Calculated properties

Ta2RuFe3 (P6_3/mmc) by r²SCAN -> lattice constant a 4.868 Å, lattice constant c 8.164 Å